DFT results

optB88-vdW run on Cd3Pb2Se4Te [R3m] (remark: doubtful: it includes the strain energy of another functional's geometry) finished: enthalpy of formation = -0.44 eV per atom
MACE-MPA-0 (machine-learned potential) run on ZrTiSi [Pnma] finished: enthalpy of formation = -0.79 eV per atom
GGA-PBEsol run on Nb4Ru2CoCu [Amm2] finished: enthalpy of formation = -0.08 eV per atom
PET-OMat-S (machine-learned potential) run on Rb2PtBrCl2I [Amm2] finished: enthalpy of formation = -1.34 eV per atom